DFT results

hydroxylated (111) surface of MgO with 13.1 bridging OH nm⁻², reaction O-H* + MoO2Cl2 → O-MoO2Cl* + HCl (first ligand exchange), 0.91 nm² cell
functional: RPBE//r2SCAN+rVV10
remark: r2SCAN+rVV10 missed its lab check on barriers
barrier of the reverse reaction, largest rise from a local minimum to a saddle point: 0.79 eV

threefold-coordinated Si atom bonded to two Ge and one Si close to the interface between a HfO2/SiO2 bilayer and Si0.75Ge0.25(001) epitaxially strained to Si, 0.6 Å into the Si0.75Ge0.25 from interface 4, the lower (001) face of Si0.75Ge0.25 against SiO2, total charge 0, reaction: Si• + HCl → Si-Cl + H
functional: HSE06
remark: one path at one site in one model; not checked against measurements
reaction energy ΔEr with non-interacting reactants and non-interacting products: 1.52 eV

α-quartz SiO2 (P3221), C on O's site next to Ga on Si's site, in its lowest form at each charge
functional: r2SCAN
remark: not checked against measurements
Ω_rel at q = 0: 1.4 Å3

InAl3P4 (No. 215), Pd_{i}, an ordered alloy, with the pure elements as reservoirs
functional: rev-vdW-DF2 with HSE06 band edges
remark: a lower state may be missing; not checked against measurements
defect formation energy with EF halfway between the VBM and CBM: 0.69 eV
q minimizing the formation energy E_f(q) at EF = Eg/2 above the VBM: 0.00 e

O vacancy with added NH near the interface of Al2O3 on GaN(0001), 0.8 Å into the amorphous Al2O3 from interface 1, the Ga face, (0001), of GaN against Al2O3
functional: HISS
remark: one site in one model; a lower structure may be missing; not checked against measurements
E_bind (> 0 for bound) with respect to free NH•, EF at VBM(GaN): 1.45 eV
binding energy relative to an isolated NH radical (positive if bound), EF at the middle of the GaN gap: 5.44 eV

non-crystalline In–Ga–Zn oxide with [In]:[Ga]:[Zn] = 1:3:2, 12 In atoms, defect-free, quenched sample 6
functional: r2SCAN with semicore states
remark: such values missed their lab check, which had only other elements; a learned potential made the glass
site-averaged absolute value of C_Q for ¹¹⁵In (all In sites): 233 MHz
mean absolute ¹¹⁵In quadrupolar coupling constant C_Q over the 6 sites coordinated by 5 O atoms: 281 MHz
mean absolute ¹¹⁵In quadrupolar coupling constant C_Q over the 6 sites coordinated by 6 O atoms: 184 MHz

rutile GeO2 (P42/mnm) doped with Ce on 4.17% of the Ge sites (1.5×10²¹ cm⁻³), periodic array of neutral dopants, at the undoped r2SCAN lattice, site symmetry mmm, no spin-orbit coupling
functional: LAK on r2SCAN geometries
remark: not checked against measurements; another form is close in energy, and other methods may prefer it
cell volume times rms matrix element of the dopant potential between conduction states separated by 0.73 Å⁻¹ and lying 1.54 eV from the band edge: 6 eV Å³

fivefold site on the (01-12) surface of GaF3, reaction Ga* + 3 F* + 3 H(Me2amd)(g) → Ga vacancy + Ga(Me2amd)3(g) + 3 HF(g) (Me2amd = N,N'-dimethylacetamidinate) at a top Ga atom (originally bonded to 5 F), 2.01 nm² cell
functional: HSE06-D3(BJ)//r2SCAN+rVV10
remark: r2SCAN+rVV10 missed its lab check on which materials etch
ΔE_overall per atom removed: 4.19 eV

Zr(NMe2)4 adsorbed on bare monoclinic HfO2(001), coverage 0.95 per nm², intact
functional: HSE06-D3//r2SCAN+rVV10
remark: not checked against measurements; partly dissociated, with a bond stretched by over 18%; the clean slab may have lower forms
Ead (negative values indicate attraction to the surface): -5.26 eV

bare RuAl(110), ordered monolayer of the alcohol C8H18O (R-OH → RO* + ½ H2, R = octyl), 5.32 molecules per nm², 2 per cell
functional: optB88-vdW on rev-vdW-DF2 geometries
remark: not checked against measurements; r2SCAN+rVV10's magnetism here may be an artefact; noisy by about 0.05 eV
bare-surface work function Φ0: 4.91 eV

amorphous InZnO_x (In/Zn = 5/1), O atom (bonded to 4 In; 3.26 Å from the defect) at an O vacancy (charge 0; the missing O was bonded to 3 In; nearest metals In at 2.3 Å, In at 2.3 Å, In at 2.4 Å, In at 2.8 Å and In at 3.2 Å)
functional: HSE06 on r2SCAN geometries
remark: such values missed their lab check; a learned potential made the glass
NQCC C_Q for ¹⁷O: 2.01 MHz

Si(100)-(2×1) slab with one NH2 at the same end of every dimer in a row and one H at the opposite end, surface N atom (bonded to H and Si, and to In of the adsorbate; level with the adsorbate-free surface's top heavy atom) beside the adsorbed product of the step N-H* + InMe3 → N-InMe2* + CH4, coverage 0.85 per nm²
functional: PBEsol ΔSCF on r2SCAN+rVV10 geometries
remark: its lab check passed, but had no case like this; the product may have lower forms
N 1s BE (vs. E_vac of the adsorbate-free surface, one-point calibration to experiment): 400.87 eV